First-principles data

At the r2SCAN+rVV10 level, a vacuum-separated ZrO₂ (001) slab containing 8 cation planes and constructed from the non-centrosymmetric orthorhombic structure (space group Pca2_1) (polar c axis, 2 H₂O adsorbed on each surface per 27 Å² cell, surfaces labeled by the as-cut polarization) (remark: not checked against measurements; the film left that phase as it relaxed, and what it became depends on the search; sensitive to the arrangement of H; the k-mesh can miss a band edge) shows an ionisation energy (polarization's positive face) of 5.20 eV, an ionisation energy (polarization's negative face) of 5.86 eV, an electron affinity (polarization's positive face) of 0.83 eV, an electron affinity (polarization's negative face) of 1.50 eV and a theoretical band gap (counting any surface states) of 4.36 eV. At the LAK on r2SCAN geometries level, an O atom (neighbours Zn at 1.93 Å (which has 4 O), In at 2.02 Å (4 O), In at 2.19 Å (5 O); 3.36 Å from the defect) at an O vacancy (charge +1; the missing O was bonded to 2 In and 1 Ga; nearest metals Ga at 1.8 Å, In at 2.1 Å, Zn at 3.3 Å, In at 3.5 Å and In at 3.7 Å) in reduced-density amorphous InGaZnO₄ (ρ = 4.75 g cm⁻³) (remark: a learned potential made the glass; this form is never the stable one in HSE06) shows a net s spin on the atom (in its PAW sphere) of 0.003 electrons and a net p spin on the atom (in its PAW sphere) of 0.063 electrons. According to HSE06 on r2SCAN+rVV10 geometries, a free-standing (110) film of 7 cation layers cut from zinc blende (F-43m) ZnO (pristine surface, indexed using lattice parameters 4.5, 4.5 and 4.5 Å) (remark: not checked against measurements; the k-mesh can miss a band edge) has an electron affinity (from the bulk band edge, mean of both faces) of 4.63 eV. At the r2SCAN+rVV10//rev-vdW-DF2 level, NH adsorbed on NH-covered Ru(0001) (initial coverage 5.9 per nm²) (surface cell area 1.02 nm²) (remark: the same calculation in rev-vdW-DF2 missed its lab check on clean surfaces) shows a formation energy (against NH3(g) and H2(g)) of -0.27 eV and a change in adsorption energy from the clean surface (positive if weaker) of 0.59 eV. According to HSE06 ΔSCF on r2SCAN+rVV10 geometries, an O atom (in C5H7O2; bonded to C, and to Hf of the surface) of reacted acetylacetone (enol) (split into C5H7O2 (on Hf) and H (on O)) on hydroxylated monoclinic HfO2(001), with 7.6 bridging OH per nm² (coverage 0.95 per nm²) (remark: not checked against measurements; other products may be lower) has a core-level O 1s binding-energy shift (relative to O bonded to C in gaseous Hacac) of -0.83 eV. At the PBE0-D3(BJ)//ωB97X-D3(BJ) level, the AsBr + Cl⁻ channel of DEA to gaseous AsClBr (remark: not checked against measurements) shows a thermochemical threshold energy at 0 K of -0.34 eV. According to optB88-vdW//r2SCAN+rVV10, the reaction Mo(cht)(CO)3 → Mo(cht)(CO)2* + CO (Mo(cht)(CO)3 = tricarbonyl(cycloheptatriene)molybdenum) at a full inhibitor layer of (dimethylamino)trimethylsilane (bound by SiMe3(NMe2) + H* → SiC3H9* + C2H7N; 2.8 per nm²) on amorphous SiO₂ film surface with an areal OH density of 4.1/nm² (1.45 nm² supercell) (remark: not checked against measurements; one patch of a glass that a learned potential made; the slab has a lower form) has a reaction energy (from the separated reactants to the separated products) of 1.43 eV. According to r2SCAN+rVV10, the reaction Ru(chd)(CO)3 → C9H7O3Ru* + H* (by C-H scission, on the surface's metal atoms; Ru(chd)(CO)3 = tricarbonyl(1,3-cyclohexadiene)ruthenium) at a full inhibitor layer of acetic acid (bound by AcOH → C2H3O2* + ½ H2; 5.6 per nm²) on clean TiN(100) surface (1.78 nm² supercell) (remark: not checked against measurements; from a constrained structure, not a true saddle; its electronic state is in doubt) has an activation barrier (from the adsorbed state) of 3.93 eV. At the HSE06 hybrid DFT level, interstitial C in 3C-SiC (F-43m) (3C polytype, charge +1, spin 1/2, about D2 symmetry, nucleus: Si with 4 C at 1.83 to 1.87 Å, 1.83 Å from the atom with the most spin, mean of 4 alike) shows a net spin on the atom (in its Voronoi cell) of 0.028 electrons, a net s spin on the atom (in its PAW sphere) of 0.005 electrons, a net p spin on the atom (in its PAW sphere) of 0.010 electrons and a net d spin on the atom (in its PAW sphere) of 0.008 electrons. At the transition-state theory on r2SCAN+rVV10 level, the reaction N-H* + SiH3Cl → N-SiH3* + HCl on amorphous Si2N2O with 1.7 NH2, 3.4 OH and 3.4 NH per nm² (1.18 nm² cell, gas at 10 Pa) (remark: this method missed its lab check on sticking probabilities; its edge-sharing tetrahedra may be unusually reactive; one patch of a glass that a learned potential made; the saddle may be that of another motion; the slab has a lower form) shows a log10 of the prefactor of the reaction from the adsorbed state in s⁻¹ (250 °C) of 11.2 and a log10 of the rate constant of the reaction from the adsorbed state in s⁻¹ (250 °C) of 5.3. According to HSE06 hybrid DFT, O-vacancy defect in a sandwich of Pt(111), amorphous HfO₂ and Pt(111) (in the a-HfO₂ dielectric, 7.5 Å from the terminating plane of the electrode at interface 1, first shell of 4 Hf, density per area 9.9×10¹³ cm⁻²) (remark: one site in one model; the defect moves or rebonds away from this site; includes another atom's leaving its site; run without spin) has a charge state at the electrode's Fermi level of 2 e, a number of Bader electrons that the electrode gains from the defect of 0.86 and a shortest distance across the vacancy, Hf-Hf of 3.19 Å. According to ωB97M-V without VV10//ωB97X-D3(BJ), gaseous SnClI3 (name: chlorotriiodotin) has a dipole moment of 1.10 D.